Computed values

hexagonal SiC (silicon carbide) (P63mc), Al on Si's site at the triple Shockley stacking fault (5,3) on (0001), 4H polytype, Zhdanov numbers counted towards the Si face, charge -1 / r2SCAN (VASP) (remark: not checked against measurements; uncertain by about 0.01 eV from the potential step across the fault) / segregation energy (on the site nearest the fault plane, negative if bound, from the bulk's hexagonal site, from the side of the polar fault on which the guest's energy is lower): 0.134 eV / segregation energy (on the lowest site near the fault, negative if bound, from the bulk's hexagonal site, from the side of the polar fault on which the guest's energy is lower): 0.067 eV